Computed values

Mn3Fe2Co2 in No. 69, at 6 GPa by PBEsol -> volume per atom 10.4 Å³ per atom